Computed values

crystal  symmetry  system  method  remark  substitution energy E_sub [eV]
ordered Hf0.75Zr0.25O2  No. 6  N substitutional on O (NO) (site 2 of 8), sublattice concentration 1/16  BEEF-vdW  doubtful: it includes the strain energy of another functional's geometry  5.10
VAu3  No. 59  Ta substitutional on vanadium (Ta_V), sublattice concentration 1/8  PET-OMat-S (machine-learned potential)  -  -0.16
Au9CuIn2  No. 123  Ni substitutional on Au (NiAu) (site 3 of 4), sublattice concentration 1/18  HSE  -  0.19
SrFeGa4  Pmma  Ge substituting for Ga (4-fold site), 1 in 16  r²SCAN  doubtful: a label or description may not fit the structure that was computed  0.26
LiCd2AlSe4  No. 82  Ni substitutional on Al (NiAl), sublattice concentration 1/5  PET-OMat-S (machine-learned potential)  -  3.01
Hf2Ti2GeSi7  C2  As substituting for Ge, 1 in 4  HSE  -  -0.49
ordered Cd0.5Hg0.5S0.25Te0.75  No. 25  Se substitutional on Te (SeTe) (site 1 of 3), sublattice concentration 1/12  PET-OMat-S (machine-learned potential)  -  -0.19
niobium disulfide  -  vanadium substitutional on Nb in a sheet, sublattice concentration 1/12  DFT-LDA  doubtful: it includes the strain energy of another functional's geometry  0.55